Computed values

* NdMn2Si2 (space group I4/mmm), (101) surface, ending in half a plane of Nd over Mn: r2SCAN meta-GGA shift of the outer Nd atoms toward the vacuum, relative to the slab midplane -0.24 Å